Simulation summary

[r2SCAN] hafnium titanium nitride Hf2TiN in Immm, S(i) center: binding energy of one added S atom = 1.77 eV, volume that one added S atom takes up = 13.1 Å³, change of the cell's net moment with one S atom added = 0.00 μB
[r2SCAN] scandium hafnium nitride Sc2Hf3N4 in Immm: mean surface energy of the equilibrium shape = 1.608 J/m², share of the equilibrium shape on its main form of face = 66 %, flatness of the equilibrium shape = 1.01, elongation of the equilibrium shape = 1.03, sphericity of the equilibrium shape = 0.82, formation energy of a 5 nm particle = -1.650 eV per atom
[r2SCAN] intermetallic MoIr2 in Pnma, (100) surface plane: work function = 4.9 eV
[HSE06, as a correction to r2SCAN+rVV10] Sr3GeS4 in R3m, (11-20) surface plane (remark: a learned potential puts a cut that couldn't be used 0.11 J/m² lower): ionisation energy by HSE06 at the most stable face = 3.32 eV, electron affinity by HSE06 = 1.41 eV